Simulation summary

At the r²SCANh level, Be3P2S2Si [P-4m2, no. 115] shows a ΔE_f of -0.8 eV per atom.